Ir4Cu3 (space group R3) | HSE12 | lowest optical phonon at the zone centre (negative if imaginary) 104.9 cm⁻¹
Ca2HfZrP4 (space group #10), using the Sr2HfZrP4 cell parameters | r²SCAN | lowest optical phonon at the zone centre (negative if imaginary) 57.50 cm⁻¹
gallium vanadate (GaVO4) (space group #141), at a pressure of 6 GPa | GGA-PBEsol | lowest optical phonon at the zone centre (negative if imaginary) -111.2 cm⁻¹ | mean electronic relative permittivity 5.108 | long-wavelength refractive index (mean over directions) 2.260
Ta4NiCo (space group #97), uniaxial [001] strain of +1% | EAM (force field) | lowest optical phonon at the zone centre (negative if imaginary) 69.88 cm⁻¹
AgSn2 (space group Fm-3m) | vdW-DF | lowest optical phonon at the zone centre (negative if imaginary) 73.14 cm⁻¹
Ge6SiC (space group #156), -0.75% equibiaxial strain in (0001) | GFN1-xTB (tight binding) | lowest optical phonon at the zone centre (negative if imaginary) 44.35 cm⁻¹
Zn8Se5Te3 (space group #156) | PET-OMAD-S (machine-learned potential) | lowest optical phonon at the zone centre (negative if imaginary) 22.12 cm⁻¹ | mean lattice thermal conductivity at 300 K 8.351 W/(m K) | lattice thermal conductivity across the c axis at 300 K 9.246 W/(m K) | lattice thermal conductivity along the c axis at 300 K 6.563 W/(m K) | mean lattice thermal conductivity at 300 K with a single isotope of each element 8.654 W/(m K)
MnPb (space group #198) | PET-OMat-S (machine-learned potential) | lowest optical phonon at the zone centre (negative if imaginary) 23.27 cm⁻¹
MgLaCuGa (space group F-43m) | GGA-PBEsol | lowest optical phonon at the zone centre (negative if imaginary) 88.05 cm⁻¹ | electron-phonon coupling constant λ 0.528 | electrons' mean free path at 300 K 5.832 nm
Mo2Co3Ni (space group #187) | PET-OMat-S (machine-learned potential) | lowest optical phonon at the zone centre (negative if imaginary) 72.44 cm⁻¹
CaCuZn2 (space group #160) | PET-MAD-S 1.6 (machine-learned potential) | lowest optical phonon at the zone centre (negative if imaginary) 81.74 cm⁻¹
TiRu2RhAl2 (space group Cmmm) | PET-OMat-S (machine-learned potential) | lowest optical phonon at the zone centre (negative if imaginary) 133.6 cm⁻¹
CaZrV2O8 (space group #119) | r²SCAN | lowest optical phonon at the zone centre (negative if imaginary) 87.99 cm⁻¹ | mean lattice thermal conductivity at 300 K 5.940 W/(m K) | lattice thermal conductivity along the c axis at 300 K 7.233 W/(m K) | mean lattice thermal conductivity at 300 K with a single isotope of each element 5.960 W/(m K)
iron monoboride (FeB) (space group #187) | HSE | lowest optical phonon at the zone centre (negative if imaginary) 562.9 cm⁻¹
InGa2Al3Sb6 (space group #156), at a pressure of 3 GPa | GGA-PBEsol | lowest optical phonon at the zone centre (negative if imaginary) 24.49 cm⁻¹
Cu2CoSiS4 (space group Pc) | HSE (remark: not the ground state) | lowest optical phonon at the zone centre (negative if imaginary) 68.49 cm⁻¹